DFT results

LaIrO3 (Pnma, orthorhombic) was studied in Boltzmann equation in r2SCAN, where its relative coherence contribution to the lattice thermal conductivity at 300 K (BTE, r2SCAN) equals 4.99 %, its max/min LTC anisotropy at 300 K (DFT-r2SCAN + BTE) equals 1.25, its r2SCAN BTE phonon thermal conductivity κph in the direction of poorest heat conduction at 300 K equals 6.00 W/(m K), its r2SCAN BTE mode-averaged phonon linewidth normalized by frequency at 300 K equals 2.26 % and its average lattice thermal conductivity at 300 K (r2SCAN) equals 6.6 W/(m K).
Within r2SCAN, the (111) surface of MgInS2 (Fd-3m) is found to have a surface energy γ of 0.1 J/m2.